Simulation summary

Formula	Symmetry	Theory	Bulk modulus B [GPa]	lab value
bcc W	-	SevenNet-l3i5 (machine-learned potential)	322	bulk modulus 323.2 GPa (298 K, isothermal)
Ba4ZrPb3O12	Im-3m	SevenNet-0 (machine-learned potential)	107	-